DFT results

formula & method & distance to the nearest Ir atom (at the step's foot) [Å] & Bader charge (at the step's foot) [e] & magnitude of its Hirshfeld spin moment (at the step's foot) [μB] \\
\hline
a single Zr adatom at an A step (with a square microfacet) of Ir(111) & r²SCAN+rVV10 & 2.60 & 1.65 & 0.00 \\